Simulation summary

| Compound | Symmetry | System | Theory | Remark | Result |
|---|---|---|---|---|---|
| Al(CH3CH(CH2)CH3)3* + CuI* → Al(CH3CH(CH2)CH3)3I* + Cu* on the Al-terminated θ-CuAl2(001) surface | - | - | harmonic transition-state theory on rev-vdW-DF2 | this method missed its lab check on barriers; only an estimate, as no saddle converged; further bonds break past the saddle | log10 of the forward rate constant in s⁻¹ (200 °C, per site at unit coverages) -5.2; log10 of the forward rate constant in s⁻¹ (300 °C, per site at unit coverages) -2.3; log10 of the forward rate constant in s⁻¹ (400 °C, per site at unit coverages) -0.3 |
| the aqueous cleavage of the Si-N bond of Si(NH2)3-NH2 (a cluster model of silicon nitride) by water (helped by H3PO4) | - | 3 further explicit waters, etchant at 1 mol/L, associative path | PBE0-D3(BJ)/SMD//B3LYP-D4 | this method missed its lab check | Gibbs energy of the reactant complex relative to the separated reactants (25 °C) -33.2 kJ/mol; Gibbs energy of the first transition state relative to the separated reactants (Si-O forms, 25 °C) 5.9 kJ/mol; Gibbs energy of the first intermediate relative to the separated reactants (adduct, 25 °C) -29.4 kJ/mol; Gibbs energy of the second transition state relative to the separated reactants (H transfer, 25 °C) -17.0 kJ/mol; Gibbs energy of the second intermediate relative to the separated reactants (adduct, 25 °C) -21.5 kJ/mol; Gibbs energy of the third intermediate relative to the separated reactants (adduct, 25 °C) -77.1 kJ/mol |
| gas-phase reaction MoO2F2 + SiH4 → MoO2HF + SiH3F | - | - | transition-state theory on ωB97M-V//PBE0-D3(BJ) | not checked against measurements | log10 of the rate per molecule in s⁻¹ under 100 Pa of the co-reactant (200 °C) -4.7; log10 of the rate per molecule in s⁻¹ under 100 Pa of the co-reactant (300 °C) -3.4; log10 of the rate per molecule in s⁻¹ under 100 Pa of the co-reactant (400 °C) -2.5 |
| PtAl2 | Fm-3m | (310) surface | r²SCAN+rVV10//rev-vdW-DF2 | not checked against measurements | work function 4.34 eV |
| gas-phase protolysis Pt(CH3)3Cp + HCOOH → Pt(HCOO)(CH3)2Cp + CH4 | - | - | ωB97M-V//ωB97X-D3(BJ) | this method missed its lab check on transition metals' reaction enthalpies | reaction enthalpy at 298 K -27.5 kJ/mol; Gibbs energy of reaction at 100 °C and 1 bar -8.1 kJ/mol; Gibbs energy of reaction at 200 °C and 1 bar -3.0 kJ/mol; Gibbs energy of reaction at 300 °C and 1 bar 2.2 kJ/mol; Gibbs energy of reaction at 400 °C and 1 bar 7.4 kJ/mol |
| surface reaction SiIN(C(CH3)(NCH3))(CH3)(ads) → Me-amd(ads) + SiI(ads) on CoSi2(111) (Si termination) | - | Me-amd: N,N'-dimethylacetamidinate | optB88-vdW//rev-vdW-DF2 | the same calculation in rev-vdW-DF2 missed its lab check | activation barrier from the adsorbed reactant 1.07 eV |
| the gas-phase ion-pair formation e⁻ + C2F5COF → CF3CF2CO⁺ + F⁻ + e⁻ | - | parent molecule: pentafluoropropionyl fluoride | B2GP-PLYP-D3(BJ)//ωB97X-D3(BJ) | not checked against measurements | thermochemical threshold energy at 0 K 10.14 eV |
| reaction N(CH3)2* → CH3NCH2* + H* on Si-terminated ZrSi2(021) (axes c < a < b) | - | - | RPBE//rev-vdW-DF2 | - | activation barrier from the adsorbed reactant 1.42 eV |
| amorphous HfO2 on amorphous Al2O3 | - | O atom (bonded to 1 Al at 1.80 Å and 2 Hf at 2.01 to 2.27 Å; 4.9 Å from the defect's centre; 1.6 Å into the amorphous HfO2 from the interface) at an O vacancy (charge 0; 1.0 Å into the amorphous Al2O3 from the interface) in a stack | PBEsol ΔSCF on HSE06 geometries | atoms' shifts narrowly missed their lab check; one small model of the interface | core-level O 1s binding-energy shift (relative to the same atom without the defect) -0.06 eV; initial-state part of the O 1s shift (relative to the same atom without the defect) -0.05 eV; final-state (screening) part of the O 1s shift (relative to the same atom without the defect) -0.01 eV |
| planar-constrained hexagonal h-AlN with 8.33% of the cations replaced by Gd | - | σ = 0, single SQS configuration, Al44Gd4N48 | r²SCAN+rVV10 | not checked against measurements | lattice constant a 3.352 Å; lattice constant c 4.266 Å |
| 4H-SiC(000-1) with single-bilayer steps and hydrogen passivation everywhere but the reaction site | - | reaction H2O(g) → OH* + H* (dissociative adsorption) at two neighbouring atoms of a step's edge (bare Si and bare Si), cell cross-section 2.62 nm² parallel to the surface | RPBE//r²SCAN+rVV10 | not checked against measurements; a structure isn't fully relaxed; its electronic state is in doubt | reaction energy (from the separated reactants to the product) -3.36 eV |
| (Mg, Ta) co-doped layered hexagonal AlN with 16.7% Mg and 8.33% Ta on the cation sites, layers held flat | - | σ = 0, single SQS configuration, Al36Mg8Ta4N48 | r²SCAN+rVV10 | - | effective coordination number of N 4.6; mean bond length of N 1.979 Å |
| H_i point defect near the interface of a-HfO2 on a-SiO2 | - | z = 0.7 Å into a-SiO2 (z = 0 at interface 2), nearest bonded atoms 1 O at q = +1 and 1 Hf at q = -1 | HSE06 | one site in one model; its depth differs with its charge | net spin moment (charge state -1) 0.00 μB; length of the H atom's shortest bond, to Hf (charge state -1) 1.834 Å; intrinsic atomic orbital (IAO) charge of the H atom (charge state -1) -0.30 e |
| a-InGaZnO4 (low density, 5.53 g/cc) | - | O atom (neighbours Zn at 1.96 Å (which has 4 O), Zn at 2.14 Å (4 O), In at 2.14 Å (6 O), In at 2.21 Å (3 O); 2.95 Å from the defect) at an O vacancy (charge 0; the missing O was bonded to 2 In and 1 Zn; nearest metals In at 1.6 Å, In at 1.9 Å, Zn at 3.4 Å, Zn at 3.4 Å and Zn at 3.5 Å) | r2SCAN | not checked against measurements; a learned potential made the glass; with the core hole its sign may differ | initial-state O 1s binding-energy shift (relative to its element's mean in the defect-free film) 0.32 eV; initial-state O 1s binding-energy shift (relative to the same atom without the defect) 0.73 eV |
| a-SiO2 (4.1 OH/nm²) | - | reaction O-H* + WF6 → O-WF5* + HF at a full inhibitor layer of acetic acid (bound by AcOH + OH* → C2H3O2* + H2O; 3.4 per nm²), supercell area 1.45 nm², p_gas = 10 Pa | transition-state theory on optB88-vdW//r²SCAN+rVV10 | not checked against measurements; one patch of a glass that a learned potential made; the slab has a lower form; with estimated vibrations | log10 of the rate constant of the reaction from the adsorbed state in s⁻¹ (400 °C) -2.9 |
| gaseous Ru(allyl)Br(CO) | - | name: (allyl)bromo(carbonyl)ruthenium | ωB97X-D3(BJ) | - | Hirshfeld charge on the Ru atom 0.37 e; Hirshfeld charge on the allyl ligand -0.03 e; Hirshfeld charge on the Br atom -0.28 e; Hirshfeld charge on the carbonyl ligand -0.06 e |
| clean Ir(111) | - | Si atom (in SiH; bonded to H, and to 3 Ir of the surface) of reacted SiH3 (split into SiH (on Ir) and 2 × H (on Ir)), surface concentration Γ = 0.98 nm⁻² | r²SCAN ΔSCF on r²SCAN+rVV10 geometries | its lab check passed, but had no case like this; other products may be lower | core-level Si 2p3/2 binding energy (from the Fermi level, calibrated to one measured line) 99.78 eV |
| non-crystalline Ga-Zn oxide of metal composition Ga:Zn = 5:1 | - | O atom (bonded to 4 Ga; to 3 Ga without the defect; 3.47 Å from the defect) at an O vacancy holding one H (charge -1; as H on metal; the missing O was bonded to 3 Ga; nearest metals Ga at 1.5 Å, Ga at 1.7 Å, Ga at 2.1 Å, Ga at 3.2 Å and Ga at 3.4 Å) | HSE06 on r²SCAN geometries | such values missed their lab check; a learned potential made the glass; metals trap two of the electrons, and in HSE06 such forms are almost never as stable as charge +1 | quadrupole coupling C_Q of ¹⁷O -2.96 MHz |
| reaction Mo(acac)3(g) + 3/2 SiH(CH3)3(g) → Mo(s) + 3 CH3CHCHC(CH3)O(g) + 3/2 SiH2(CH3)2(g) + 3/2 CO2(g) | - | acac: acetylacetonate | ωB97M(2) with measured sublimation enthalpies | the same calculation in ωB97M-V missed its lab check | reaction enthalpy at 298 K 2.72 eV |
| O-deficient, Cd-doped monoclinic HfO2 (P21/c), 3.12% of cation sites holding Cd and 1.56% of O sites empty for charge neutrality | - | σ = 0, single SQS configuration, Hf31CdO63 | r²SCAN+rVV10 | not checked against measurements | energy relative to the polar Pca21 phase -42.4 meV per formula unit |
| hcp Co | P63/mmc | W on Co's site | RPBE | this method missed its lab check | lowest principal value of the elastic dipole (positive if it expands the crystal) 3.6 eV; middle principal value of the elastic dipole (positive if it expands the crystal) 4.9 eV; highest principal value of the elastic dipole (positive if it expands the crystal) 4.9 eV |
| B segregated at the Σ9 (221)[1-10] symmetric tilt grain boundary in fcc Rh | - | one impurity atom per 0.87 nm² | r2SCAN | this method missed its lab check | segregation energy from an interstitial site in bulk Rh (negative if bound) (most stable site) -1.08 eV |
| orthorhombic LaMg2Pd | Cmcm | r²SCAN geometry, a < c < b setting | LAK | - | ballistic conductance per area (across the (001) plane) 0.313 ×10¹⁵ S/m²; ballistic conductance per area (across the (100) plane) 0.440 ×10¹⁵ S/m²; ballistic conductance per area (across the (010) plane) 0.196 ×10¹⁵ S/m²; ballistic conductance per area (across the (110) plane) 0.414 ×10¹⁵ S/m²; ballistic conductance per area (across the (101) plane) 0.419 ×10¹⁵ S/m²; ballistic conductance per area (across the (011) plane) 0.284 ×10¹⁵ S/m² |
| H-covered Ge(001)-2×1, with its top layer of Si | - | band of the twist of SiH2 bonded to two Ge (2 modes per cell) at the reacting site before the step H* + H* → H2(g) (with both atoms from the first of two neighbouring top atoms that aren't dimerised (SiH-H and SiH-H); each site atom also has an outer H), cell covering 2.6 square nanometres | r²SCAN+rVV10 | - | harmonic wavenumber (intensity-weighted mean) 602 cm-1; harmonic wavenumber with D in place of H 427 cm-1 |
| tetragonal PbTiO3 | P4mm | tantalum interstitial | r²SCAN with HSE06 band edges | a lower state may be missing; an unsure finite-size correction; the guest may have taken a host atom's site | zero phonon line (hole capture at charge +4) 1.91 eV; relaxation energy (hole capture at charge +4) 0.79 eV; mean phonon energy (hole capture at charge +4) 69 meV; lower bound on the Huang Rhys factor (hole capture at charge +4) 11.5; classical barrier to nonradiative capture (hole capture at charge +4) 0.39 eV; emission width at 300 K (hole capture at charge +4) 0.59 eV |
| non-crystalline In-Zn oxide of metal composition In:Zn = 1:1 | - | Zn atom (bonded to 4 O; 3.94 Å from the defect) at interstitial H (charge +1; as a hydroxyl; nearest metals Zn at 2.5 Å, Zn at 2.6 Å, Zn at 2.6 Å, Zn at 2.7 Å and Zn at 2.7 Å) | r2SCAN | such values missed their lab check; a learned potential made the glass; the structure isn't a minimum in HSE06; includes a lasting rearrangement of the glass | quadrupole coupling C_Q of ⁶⁷Zn 14.0 MHz; field-gradient asymmetry η 0.82 |
| a-InGaZnO (In:Ga:Zn = 5:1:3) | - | O atom (neighbours Zn at 2.00 Å (which has 4 O), In at 2.17 Å (6 O), In at 2.17 Å (5 O), In at 2.20 Å (5 O); 2.75 Å from the defect) at an O vacancy (charge +2; the missing O was bonded to 3 In and 1 Zn; nearest metals In at 2.3 Å, In at 2.3 Å, Zn at 2.6 Å, In at 2.6 Å and In at 3.7 Å), 1 eV smearing, energy calibration from the experimental ZnO peak position | r²SCAN with half a core hole | not checked against measurements; a learned potential made the glass | peak cross-section of the O K-edge absorption (1st of 3 peaks) 0.75 Mb; peak cross-section of the O K-edge absorption (2nd of 3 peaks) 0.99 Mb; peak cross-section of the O K-edge absorption (3rd of 3 peaks) 0.75 Mb |
| gaseous difluorocarbene (CF2) | - | F atom (bonded to C; one of 2 alike), in the isolated-molecule limit | RPBE ΔSCF on r²SCAN+rVV10 geometries | - | core-level F 1s binding energy (from the vacuum level, calibrated to one measured line) 695.35 eV; core-level F 1s binding-energy shift (relative to F bonded to H in gaseous HF) 1.04 eV |
| bare m-HfO2(-111) surface | - | ordered monolayer of the phosphonic acid C10H6F17O3P (R-PO(OH)2 → RPO3H* + H*, R = 1H,1H,2H,2H-perfluorodecyl, H* on a surface anion) | r²SCAN+rVV10 on rev-vdW-DF2 geometries | not checked against measurements; a small difference, which magnifies errors; at one density or more, protons moved, so the layer isn't quite the equation's product | reaction energy per added molecule (on going from 2.29 to 3.44 per nm², negative if favourable) -2.9 eV |
| polar orthorhombic (Pca21) HfO2 with Sc on 12.5% of the cation sites and F on 6.25% of the anion sites | - | zero stress, single Hf28Sc4O60F4 SQS cell, homogeneous polarization switching with polar and spacer layers interchanged | r²SCAN+rVV10 | not checked against measurements | energy of the reversed state relative to the start, with the dopants left in place 57.3 meV per formula unit; spontaneous polarization (half the charge switched along c) 50.2 μC/cm² |
| the aqueous oxidation of the Si-H bond of SiF3-H by H2O2 | - | 3 further explicit waters, etchant at 1 mol/L, multistep oxidation | LC-ωPBE-D3(BJ)/SMD//B3LYP-D4 | this method missed its lab check; the change with temperature is unreliable | log10 of the Eyring rate per bond in s⁻¹ (80 °C, 1 mol/L of etchant) -2.3 |
| amorphous Al2O3 with 7.2 OH per nm² | - | Mo(CO)6 adsorbed on a full inhibitor layer of acetylacetone (enol) (bound by Hacac + OH* → C5H7O2* + H2O; 3.6 per nm²), 1.11 nm² cell, gas at 10 Pa | transition-state theory on optB88-vdW//r²SCAN+rVV10 | not checked against measurements; one patch of a glass that a learned potential made; the slab has a lower form; with estimated vibrations | log10 of the equilibrium fractional coverage by the intact molecule, ignoring reactions (250 °C) -6.9 |